Simulation summary

When monoclinic C4H2O4N2 (P21/c) is calculated with r²SCAN+rVV10 shifted to the HSE06 gap, the static refractive index n(0) is 1.78, the optical dielectric constant is 3.18, the n(589 nm) is 1.83, the optical birefringence (λ → ∞) is 0.404, the birefringence at a wavelength of 589 nm is 0.447 and the reciprocal dispersive power is 24.

We ran r²SCAN on triclinic BaNb2F12 (P1) and found that its shear modulus G is 7.6 GPa, its elastic modulus is 20.1 GPa, its ν is 0.33, its volumetric mass density is 3.70 g/cm^3, its inverse volume compressibility is 17.2 GPa and its A_U is 2.2.

We ran r²SCAN+rVV10 shifted to the HSE06 gap on Rb3PaS4 (Cmmm) and found that its refractive index for 589 nm light polarised parallel to the a-axis is 2.03, its n_b(589 nm) is 2.27 and its refractive index at 589 nm for light polarized along c is 2.22.

When Ac2PuN4 (I4/mmm) is calculated with r²SCAN, the L* is 59, the a* is -3, the color parameter b* is -5 and the C*_ab is 6.

We ran r²SCAN on orthorhombic Pd2Au2Sn (Imma) and found that its theoretical band gap E_g is 0.0 eV.

We ran r²SCAN on BaAuIn (P-6m2) and found that its ρλ product along the least favorable axis is 17.2 ×10⁻¹⁶ Ω m².

We ran r²SCAN on monoclinic K2NaPaO4 (P2/m) and found that its average QTAIM atomic volume of K is 19.1 Å3, its average QTAIM atomic volume of Na is 8.5 Å3, its average QTAIM atomic volume of Pa is 16.4 Å3 and its average QTAIM atomic volume of O is 17.0 Å3.

We ran r²SCAN on tetragonal silver sulfate (I-42m) and found that its E above hull is 26 meV/atom, its cohesive energy per atom is 3.83 eV/atom and its volumetric mass density is 4.90 g/cm^3. In the lab, Ag2SO4 (orthorhombic, Fddd) shows a density of 5.45 g/cm³.